We ran r²SCAN on ZrHf2TaNbN5 [Imm2, no. 44] and found that its theoretical Eg is 0.0 eV.
When the (100) face of SnGeO4 [Cmmm, no. 65] (12.9 Å slab) is calculated with GGA-PBE, the IP is 7.8 eV.
When a freestanding sheet of InGaSe2 [P63mc, no. 186] (number of layers: 2) is calculated with PBE+D3(BJ), the energy of cleavage is 0.3 J/m2.
We ran DFT-LDA on Al on the Si site (next to 1 Ge and 3 Si) in GeSi3 [P3m1, no. 156] (sublattice concentration 1/27) and found that its cell parameter a is 3.845 angstrom, its c-axis length is 6.381 angstrom, its average nearest-neighbor distance at the 4-coordinate dopant site is 2.419 angstrom and its relative change in volume per atom is 0.612 %.